At the DFT (r2SCAN) level, SrRhCuGe2 in I-4m2, #119 shows a Sr 4d projected DOS at the Fermi level (states/eV per Sr atom) of 0.45, a Rh 4d projected DOS at the Fermi level (states/eV per Rh atom) of 0.97, a Cu 3d projected DOS at the Fermi level (states/eV per Cu atom) of 0.19, a Ge 4s projected DOS at the Fermi level (states/eV per Ge atom) of 0.052 and a Ge 4p projected DOS at the Fermi level (states/eV per Ge atom) of 0.48. According to r2SCAN shifted to the HSE06 gap, CaMg2MnH8 in P-3m1, #164 has a calculated offset of the absorption onset above the band gap of 0.51 eV, an optical absorption edge at 10 μm⁻¹ (direct transitions only) of 2.81 eV, an optical absorption coefficient for vertical transitions at a wavelength of 589 nm of 0.00 per μm and an ideal solar cell efficiency η (thickness L = 0.5 μm, direct absorption) of 5.4 %. At the DFT (r2SCAN) level, Sc6MnIn2 in P-62m (remark: metallic, and in good metals electrons carry most of the heat) shows a bulk modulus divided by modulus of rigidity of 1.77, a speed of sound (longitudinal) of 5.10 km s⁻¹, a vt of 2.90 km s⁻¹, an average sound velocity of 3.22 km s⁻¹, a characteristic Debye temperature Θ of 338 K and a minimum lattice thermal conductivity κ_min of 0.75 W/m-K. According to DFT (r2SCAN), Sc3NiCu2 in Cmmm has a number of 3d electrons per scandium atom in filled states of 2.0, a scandium 3d band centre (filled states only, Fermi level at zero) of -1.98 eV, a number of 3d electrons per nickel atom in filled states of 8.9, a nickel 3d band centre (filled states only, Fermi level at zero) of -2.04 eV, a number of 3d electrons per copper atom in filled states of 9.7 and a copper 3d band centre (filled states only, Fermi level at zero) of -3.39 eV. According to hybrid DFT (HSE06), Cu2HgGeTeS3 in Cm, #8 has a calculated band gap Eg of 0.85 eV. According to DFT (r2SCAN), Pd4Zn2InSn in P4/mmm has a bulk modulus of 146 GPa. According to DFT (r2SCAN), Sc3CuAl3Si2 in P-62m has a shear elastic modulus of 73.6 GPa, an E-modulus of 179 GPa, a Poisson's ratio σ of 0.22, a crystallographic density Dx of 3.70 g cm⁻³, an incompressibility K of 107 GPa and a universal anisotropy factor AU of 0.23. At the r2SCAN+U+rVV10 level, CsCuMn2I8 in P-3 shows a number of 5p electrons per cesium atom in filled states of 6.0, a cesium 5p band centre (filled states only, Fermi level at zero) of -7.49 eV, a number of 3d electrons per copper atom in filled states of 9.5, a copper 3d band centre (filled states only, Fermi level at zero) of -2.79 eV, a number of 3d electrons per manganese atom in filled states of 5.3 and a manganese 3d band centre (filled states only, Fermi level at zero) of -3.91 eV. At the DFT (r2SCAN) level, AgAu6Al in P4/mmm, #123 shows a zz component of the Ag electric-field-gradient tensor in its principal axis system of 0.84 ×10²¹ V/m², a η of the EFG at Ag of 0.00 and a zz component of the Al electric-field-gradient tensor in its principal axis system of -0.02 ×10²¹ V/m². According to r2SCAN+rVV10, gold(III) selenide (Au2Se3) in C2/c, #15 has a hydrostatic pressure coefficient of the energy gap of 14.3 meV/GPa, a calculated dE_g/d ln V of -0.47 eV, a calculated direct-gap volume deformation potential aV of -0.17 eV and an incompressibility K of 33.1 GPa. According to r2SCAN+U shifted to the HSE06 gap, CrTiF6 in P-1 has a calculated offset of the absorption onset above the band gap of 0.12 eV, an optical absorption edge at 10 μm⁻¹ (direct transitions only) of 3.10 eV, an optical absorption coefficient for vertical transitions at a wavelength of 589 nm of 0.00 per μm and an ideal solar cell efficiency η (thickness L = 0.5 μm, direct absorption) of 6.8 %. According to DFT (r2SCAN), Cu2MnGe in P4/mmm, #123 has a smallest copper–copper separation d_min of 2.61 Å and a closest Mn–Ge contact distance of 2.61 Å. According to r2SCAN+rVV10, Y8MgS4 in I4/m has an absorptive part of the interband relative permittivity at 3 eV of 6.1 and an absorptive part of the interband relative permittivity at 5 eV of 4.9. At the DFT (r2SCAN) level, Au4GaSn in C2/m shows a small-sphere absorption in water over the 400–700 nm range of 14 μm²/μm³ and a small-sphere absorption in water over the 700–1350 nm range of 2.9 μm²/μm³. According to r2SCAN shifted to the HSE06 gap, BaSrZr2O6 in Cmmm, #65 has an optical absorption edge at 1 μm⁻¹ (direct transitions only) of 5.11 eV, a calculated offset of the absorption onset above the band gap of 0.41 eV, an optical absorption edge at 10 μm⁻¹ (direct transitions only) of 5.64 eV, an optical absorption coefficient for vertical transitions at a wavelength of 589 nm of 0.00 per μm and an ideal solar cell efficiency η (thickness L = 0.5 μm, direct absorption) of 0.0 %. At the DFT (r2SCAN) level, Rb2B2P2O9 in P-1, #2 shows a number of 4p electrons per rubidium atom in filled states of 6.0, an occupied Rb 4p band center relative to the valence band maximum of -8.35 eV, a number of 2p electrons per boron atom in filled states of 1.1, an occupied B 2p band center relative to the valence band maximum of -6.65 eV, a number of 3p electrons per phosphorus atom in filled states of 1.1 and an occupied P 3p band center relative to the valence band maximum of -5.59 eV. According to DFT (r2SCAN), Sc6IrGa5 in Cmmm, #65 (remark: metallic, and in good metals electrons carry most of the heat) has a bulk modulus divided by modulus of rigidity of 2.28, a speed of sound (longitudinal) of 4.94 km s⁻¹, a vt of 2.60 km s⁻¹, an average sound velocity of 2.91 km s⁻¹, a characteristic Debye temperature Θ of 329 K and a minimum lattice thermal conductivity κ_min of 0.81 W/m-K. According to r2SCAN+rVV10, La3CTe2 in C2/c has a closest La–C contact distance of 2.49 Å and a closest La–Te contact distance of 3.20 Å. At the DFT (r2SCAN) level, Nb3CSb in Cmcm, #63 shows a mean interband ε″ (800–2500 nm) of 43. At the DFT (r2SCAN) level, NbNi5 in Cmmm shows an enthalpy of formation of -0.15 eV/atom. According to r2SCAN+rVV10, MgInBr3 in Pnma, #62 has an elastic constant C11 of 27.0 GPa, an elastic constant C12 of 16.0 GPa, an elastic constant C13 of 15.3 GPa, an elastic constant C22 of 45.2 GPa, an elastic constant C23 of 13.0 GPa and an elastic constant C33 of 32.6 GPa. At the DFT (r2SCAN) level, In6SnBi in P4/mmm, #123 shows a V/N of 27.5 Å³/atom. According to r2SCAN+rVV10, K4La3CeS8 in R-3m, #166 has an enthalpy of formation of -2.19 eV/atom. According to DFT (r2SCAN), Ca2IrPt3Ge4 in P-4m2, #115 has an absorptive part of the interband relative permittivity at 3 eV of 7.3 and an absorptive part of the interband relative permittivity at 5 eV of 6.9.